Calculated properties

formula, space group, system, method, remark, result
gaseous Ru(CO)(CNMe)⁺, -, cation of: carbonyl(methyl isocyanide)ruthenium, ωB97M-V//ωB97X-D3(BJ), -, ground-state spin multiplicity 2
C-for-Si substitution in the near-interface region of SiO2 on polar-oriented 4H-SiC, -, "0.8 Å into the 4H-SiC from interface 1, the Si face, (0001), of 4H-SiC against SiO2, at a site bonded to 3 C + 1 O, Fermi level at the VBM of 4H-SiC, against graphite and Si", HSE06 hybrid DFT, one site in one model; not checked against measurements, formation energy (charge 0) 4.80 eV; formation energy (charge -1) 7.81 eV
MoO2Cl2 adsorbed on the clean m-HfO2(001) surface, -, "molecular adsorption, coverage 0.95 nm⁻²", r2SCAN+rVV10, "partly dissociated, with a bond stretched by over 18%; the surface is metastable, as it has a lower form; at best metastable, as a reacted form is lower in r2SCAN+rVV10; a bond of the surface opens", net Bader charge on the adsorbate -0.20 e; vacuum level shift on adsorption 0.86 eV
"one Pt atom on free-standing pristine monolayer 1H-MoS2, at 4% biaxial tension", -, where it lands, r2SCAN+rVV10, -, Bader charge of Pt 0.09 e; Hirshfeld moment of Pt 0.00 μB; net spin moment 0 μB; shortest Pt-S distance 2.30 Å; shortest Pt-Mo distance 2.65 Å
methylated amorphous SiO2 with 2.8 Si-CH3/nm² and 1.4 OH/nm² (model of SiOCH), -, "reaction CHO2* + H2 → HCOOH + H* at a full inhibitor layer of HCOOH (bound by HCOOH + OH* → CHO2* + H2O; 1.4 per nm²), 1.45 nm² surface unit cell, gas-phase pressure of 10 Pa", transition-state theory on HSE06-D3(BJ)//r2SCAN+rVV10, r2SCAN+rVV10 missed its lab check on layers' densities and losses; one patch of a glass that a learned potential made; the loss may only thin the layer; the slab may have a lower form, "log10 of the net rate per site in s⁻¹, ignoring competing reactions (150 °C) -19.3; log10 of the net rate per site in s⁻¹, ignoring competing reactions (250 °C) -15.2; log10 of the net rate per site in s⁻¹, ignoring competing reactions (350 °C) -12.5; log10 of the net rate per site in s⁻¹, ignoring competing reactions (450 °C) -10.5"
H-Si(110) surface with each top Si atom singly terminated, -, "etch step (*Si)(*SiH)SiCl2 → the surface without it + SiCl2(g) (SiCl2 leaving; once the site has reacted with 1 HCl), lateral cell size: 1.25 nm²", HSE06-D3(BJ)//r2SCAN+rVV10, not checked against measurements, "reaction energy (to the adsorbed products, before desorption) 1.20 eV"
substitutional Ti on an Hf site near the amorphous HfO2/amorphous SiO2 interface, -, "0.4 Å deep in the a-HfO2 layer measured from interface 2, bonded to 7 O", r2SCAN meta-GGA, one site in one model; shallow levels aren't counted; includes a wider rearrangement of the stack, stable charge with the Fermi level at the VBM of amorphous HfO2 0.00 e; stable charge with the Fermi level at the CBM of amorphous HfO2 -4 e
Nb lattice-matched in-plane to an Au(100) substrate, -, 3 ML thick, r2SCAN+rVV10, -, work function 4.57 eV; shortest distance from the first layer to substrate Au 2.88 Å; Bader charge per atom of the first layer 0.50 e; magnitude of the top layer's Hirshfeld spin moment per atom 0.00 μB; top layer's d-band centre relative to the Fermi level 0.79 eV
*W(CH3)Br → *W(CH3) + *Br over W(110), -, -, optB88-vdW//rev-vdW-DF2, this method puts whole depositions too far uphill, reaction energy (each species adsorbed separately) 0.33 eV
electron-induced heterolytic cleavage of gas-phase LuI into the Lu cation and the I anion, -, -, B2GP-PLYP-D3(BJ)//ωB97X-D3(BJ), not checked against measurements, thermochemical threshold energy at 0 K 6.46 eV
InGaZnO4, P2/m, "Si on Ga's site next to Zn on Ga's site, Ga and Zn ordered in rows, charge 0, atom: Zn with 5 O at 1.98 to 2.22 Å, part of the defect", PBEsol ΔSCF on r2SCAN geometries, "such values missed their lab check, which had only other elements", core-level Zn 2p binding-energy shift (relative to the perfect crystal) -0.05 eV
GeFBr → GeBr + F (gas phase), -, -, B2GP-PLYP-D3(BJ)//ωB97X-D3(BJ), not checked against measurements, bond dissociation energy at 0 K 5.35 eV
amorphous 1:4:1 indium-gallium-zinc oxide, -, "In atom (bonded to 5 O; 3.34 Å from the defect) at an O vacancy (charge +2; the missing O was bonded to 1 In and 2 Ga; nearest metals In at 2.2 Å, Ga at 2.7 Å, Ga at 2.8 Å, In at 3.3 Å and Ga at 3.5 Å)", r2SCAN meta-GGA, "such values missed their lab check, which had only other elements; a learned potential made the glass", quadrupole coupling C_Q of ¹¹⁵In -193 MHz; field-gradient asymmetry η 0.84
Mo(110) with its terrace covered by 3.6 Cl per nm², -, "etch step *MoCl3 + *Cl → MoCl4(g) (the Mo is an adatom, and takes Cl from the terrace), in-plane supercell area: 1.12 nm2", rev-vdW-DF2//r2SCAN+rVV10, not checked against measurements; a structure isn't fully relaxed; its electronic state is in doubt; the open-shell product is less sure, desorption energy of the gaseous product 5.52 eV
metathesis reaction MoF6 + BCl3 → MoClF5 + BCl2F in the gas phase, -, -, CCSD(T)//ωB97X-D3(BJ), "not checked against measurements; its basis overbinds saddles with such heavy atoms, so the barrier is probably too low", "transition-state enthalpy at 298 K (relative to the separated reactants, singlet path, step 1 of 2) 67.7 kJ/mol"
"Σ3 (111) symmetric tilt grain boundary about the [1-10] axis in CsCl-type RuAl, with Co substituting for Ru", -, 1.62 solute atoms/nm², r2SCAN meta-GGA, -, "shortest Co-Ru distance 2.31 Å; shortest Co-Al distance 2.51 Å; Bader charge of the Co solute -1.29 e; expansion normal to the boundary, relative to the clean one -0.04 Å"
amorphous 4:1:1 indium-gallium-zinc oxide, -, "O atom (bonded to 4 In; to 2 In and 1 Ga without the defect; 1.91 Å from the defect) at an O vacancy holding one H (charge -1; as H on metal; the missing O was bonded to 2 In and 1 Ga; nearest metals In at 1.7 Å, In at 1.8 Å, In at 2.1 Å, In at 3.0 Å and In at 3.6 Å)", r2SCAN meta-GGA, "not checked against measurements; a learned potential made the glass; it may ionize in a larger cell; metals trap two of the electrons, and in HSE06 such forms are almost never as stable as charge +1; without the cell's charged background, about 0.2 eV higher per unit of positive charge; with the core hole its sign may differ", initial-state O 1s binding-energy shift (relative to its element's mean in the defect-free film) 0.01 eV; initial-state O 1s binding-energy shift (relative to the same atom without the defect) -0.01 eV
gas-phase dissociative electron attachment e⁻ + HfCpMe → HfMe + Cp⁻, -, -, CCSD(T)//ωB97X-D3(BJ), not checked against measurements, thermochemical threshold energy at 0 K 2.53 eV
gaseous Sn(acac), -, name: (acetylacetonato)tin, ωB97M-V//ωB97X-D3(BJ), a ground state's spin is unsure, C 2p share of the extra electron's orbital in the relaxed anion 63 %; O 2p share of the extra electron's orbital in the relaxed anion 20 %; H 1s share of the extra electron's orbital in the relaxed anion 9 %; share of the extra electron's orbital in the relaxed anion that lies outside the free atoms' occupied shells 5 %; root-mean-square radius of the extra electron's orbital in the relaxed anion 2.1 Å
gas-phase dissociative electron attachment e⁻ + Ta(NtBu)(NH2)2 → Ta(NH2)2⁻ + NtBu, -, -, r2SCAN-D4//ωB97X-D3(BJ), not checked against measurements, thermochemical threshold energy at 0 K 5.85 eV
a-Al2O3 slab with 7.2 surface OH per nm², -, "reaction [C2H5O]* + MoF6 → F* + [C2H5O]MoF5 at a full inhibitor layer of ethanol (bound by EtOH + OH* → C2H5O* + H2O; 5.4 per nm²), 1.11 nm² periodic slab model", optB88-vdW//r2SCAN+rVV10, "not checked against measurements; a higher saddle may lie on the way; from a constrained structure, not a true saddle; one patch of a glass that a learned potential made; the slab has a lower form", transition-state energy (relative to the separated reactants) -0.49 eV; activation barrier (from the adsorbed state) 0.12 eV
amorphous indium gallium oxide with an atomic In:Ga ratio of 3:1, -, "O atom (bonded to 3 In and 1 Ga; 2.60 Å from the defect) at interstitial H (charge +1; as a hydroxyl; nearest metals Ga at 2.4 Å, In at 2.5 Å, Ga at 2.5 Å, In at 2.6 Å and In at 3.3 Å)", r2SCAN meta-GGA, "not checked against measurements; a learned potential made the glass; without the cell's charged background, about 0.2 eV higher per unit of positive charge; with the core hole its sign may differ", initial-state O 1s binding-energy shift (relative to its element's mean in the defect-free film) 0.42 eV; initial-state O 1s binding-energy shift (relative to the same atom without the defect) 0.17 eV
Si–O bond cleavage in Si(OSiH3)2(OH)-OSiH3 (a cluster model of SiO2) by NH3 in aqueous solution, -, "associative pathway, 3 additional explicit waters, etchant concentration 1 mol/L", ωB97M-V/SMD//B3LYP-D4, this method missed its lab check, gas-phase electronic part of the Gibbs energy barrier at 25 °C -6.9 kJ/mol; continuum solvation part of the Gibbs energy barrier at 25 °C 31.1 kJ/mol; zero-point part of the Gibbs energy barrier at 25 °C 15.4 kJ/mol; thermal enthalpy part of the Gibbs energy barrier at 25 °C -12.5 kJ/mol; entropic (-TΔS) part of the Gibbs energy barrier at 25 °C 86.1 kJ/mol
O solute at the CSL-matched Cu(111)‖Ru(0001) interface, -, "0.72 nm² of interface per solute atom, supercell with 13:12 surface cells, rotation angle 16.1°, in-plane strains in Ru of -2.7% and -2.7%", r2SCAN meta-GGA, "not checked against measurements; an idealized interface, with no sites tried inside the Ru; the conductor would break within itself first", free-surface segregation energy from an interstitial site in bulk Cu (negative if bound) (solute on the Cu fracture surface) -1.88 eV